First-principles data

PBEsol gives a (010) slab of monoclinic tantalum niobium phosphide TaNbP2 (space group Pc, monoclinic) (9.4 Å film) a γ_surf of 2.61 J m⁻². optB88-vdW gives the (11-20) surface of Ge3C (space group P3m1) (9.1 Å film) (remark: doubtful: it includes the strain energy of another functional's geometry) a γ_surf of 0.42 J m⁻². PBEsol predicts that a (010) slab of orthorhombic zirconium phosphide ZrP2 (space group Pnma, orthorhombic) (3.5 Å film) has a γ_surf of 1.32 J m⁻². PBEsol gives the (11-20) surface of CdMnTe2 (space group P-3m1) (8.3 Å film) a γ_surf of 0.25 J m⁻².